Simulation summary

At the r2SCAN level, La2Rh5B4 (space group Fmmm) shows a shear modulus of 91 GPa and a Young's modulus of 234 GPa.
According to r2SCAN+U, double perovskite Cs2AgCrBr6 has a shear modulus of 12 GPa and a Young's modulus of 32 GPa.
According to r2SCAN, hexagonal Re3Ni4Ir (space group No. 187) has a shear modulus of 109 GPa and a Young's modulus of 293 GPa.
According to PBE, orthorhombic sodium cyanate (NaOCN) (space group No. 43) has a shear modulus of 6.4 GPa and a Young's modulus of 17 GPa.
According to PBE, tetragonal BaMg4Ge2 (space group No. 136) has a shear modulus of 27 GPa and a Young's modulus of 66 GPa.
According to r2SCAN, cubic ScTi3CN3 (space group No. 221) has a shear modulus of 204 GPa and a Young's modulus of 487 GPa.
At the PBE level, tetragonal BeB5P3 (space group No. 111) shows a shear modulus of 166 GPa and a Young's modulus of 375 GPa.
At the r2SCAN level, CsCl-type MgTl shows a shear modulus of 5 GPa and a Young's modulus of 14 GPa.
According to r2SCAN, tetragonal LaGdAu (space group No. 107) has a shear modulus of 24 GPa and a Young's modulus of 63 GPa.
At the PBE level, hexagonal Ta3AlC2 (space group No. 194) shows a shear modulus of 159 GPa and a Young's modulus of 387 GPa.
According to r2SCAN, Hf2Mo3Re (space group P63/mmc) has a shear modulus of 68 GPa and a Young's modulus of 185 GPa.
At the PBE level, tetragonal Pt2MnGa (space group No. 139) shows a shear modulus of 58.7 GPa and a Young's modulus of 159 GPa.